First-principles data

YMg4Ag2 (Cmmm) was studied in DFT-r2SCAN, where its free-carrier plasma energy without interband screening equals 6.37 eV, its minimum Drude plasma frequency over polarization directions equals 5.66 eV, its energy of the lowest plasmon mode equals 10.39 eV, its −ε_1/ε_2 at 633 nm equals 0.67, its α_s (opaque sample) equals 25 % and its luminous transmittance of a 10 nm thick film equals 26 %.
MgTi8O16 (P1) was studied in r2SCAN+U, where its electric field gradient (EFG) V_zz at magnesium nuclei equals -2.09 ×10²¹ V/m², its EFG asymmetry (Mg) equals 0.67, its size of the Mg NMR quadrupolar coupling C_Q equals 10.0 MHz and its Mg NQR frequency ν_NQR (highest line) equals 2.80 MHz.
Within r2SCAN+rVV10, K5Pa3Te8 (R-3m) is found to have an average net Bader charge per K atom of 0.79 e, an average net Bader charge per Pa atom of 1.89 e and an average net Bader charge per Te atom of -1.20 e.
Within DFT-r2SCAN, Ta2Ni3Pd4 (C2/m) is found to have an imaginary part of the dielectric constant due to interband transitions at 0.5 eV of 60, an imaginary part of the dielectric constant due to interband transitions at 0.75 eV of 40, an imaginary part of the dielectric constant due to interband transitions at 1 eV of 34, an imaginary part of the dielectric constant due to interband transitions at 1.25 eV of 35, an imaginary part of the dielectric constant due to interband transitions at 1.5 eV of 29 and an imaginary part of the dielectric constant due to interband transitions at 2 eV of 28.
Within r2SCAN+SOC, Th(AsO4)F (C2/m) is found to have a valence-band spin splitting Δ_v of 0.00 meV, a VB spin-splitting coefficient α of 0.00 eV Å, a spin-orbit-induced spin splitting in the conduction band of 0.00 meV and a k-linear conduction-band spin-splitting coefficient of 0.00 eV Å.
Within r2SCAN+rVV10, InTeSe3 (P21/m) is found to have an imaginary part of the dielectric constant due to interband transitions at 0.5 eV of 2.2, an imaginary part of the dielectric constant due to interband transitions at 0.75 eV of 3.1, an imaginary part of the dielectric constant due to interband transitions at 1 eV of 5.5, an imaginary part of the dielectric constant due to interband transitions at 1.25 eV of 9.6, an imaginary part of the dielectric constant due to interband transitions at 1.5 eV of 13 and an imaginary part of the dielectric constant due to interband transitions at 2 eV of 21.
Within DFT-HSE06, SrTaAsO6 (P312) is found to have a computed band-gap energy of 4.38 eV.
YbZr2H7 (I4mm) was studied in DFT-r2SCAN, where its 450 nm reflectance equals 38 %, its 550 nm reflectance equals 38 %, its 633 nm reflectance equals 44 % and its 650 nm reflectance equals 45 %.
Within DFT-r2SCAN, CaZn2In (Pmma) is found to have a density of states at the Fermi energy of 0.33 per eV per atom.
Within DFT-r2SCAN, Ta2RuSi2 (P4/mbm) is found to have a V/N of 14.9 Å³ per atom.
Within r2SCAN+rVV10 shifted to the HSE06 gap, PS3F (Pc) is found to have a direct absorption onset at α = 1 μm⁻¹ of 3.26 eV, a computed onset energy in excess of the band gap E_g of 0.13 eV, a direct absorption onset at α = 10 μm⁻¹ of 3.93 eV, an absorption coefficient at 589 nm from direct transitions of 0.00 per μm and a η_max of an ideal 0.5 μm thick solar cell (direct transitions only) of 2.3 %.
Within r2SCAN+U, SrCaCoF7 (Pnma) is found to have an elastic tensor component C11 of 110 GPa, an elastic tensor component C12 of 25.2 GPa, an elastic tensor component C13 of 47.5 GPa, an elastic tensor component C22 of 143 GPa, an elastic tensor component C23 of 42.5 GPa and an elastic tensor component C33 of 135 GPa.
Within DFT-r2SCAN, Ti4Ga3 (P63/m) is found to have a NN Ti–Ga separation of 2.62 Å.
Within r2SCAN+rVV10, CsAuCl4 (C2/c) is found to have a V/N of 30.1 Å³ per atom.
Within r2SCAN+U, Pr2CuO4 (Cmce) is found to have a 5d orbital population per Pr atom (occupied states) of 1.3, an occupied Pr 5d band center relative to the valence band maximum of -3.04 eV, a 3d orbital population per Cu atom (occupied states) of 9.2, an occupied Cu 3d band center relative to the valence band maximum of -3.53 eV, a 2p orbital population per O atom (occupied states) of 5.0 and an occupied O 2p band center relative to the valence band maximum of -2.66 eV.
Within r2SCAN+rVV10, La3PtBi (Pnma) is found to have an average net Bader charge per La atom of 1.28 e, an average net Bader charge per Pt atom of -2.17 e and an average net Bader charge per Bi atom of -1.67 e.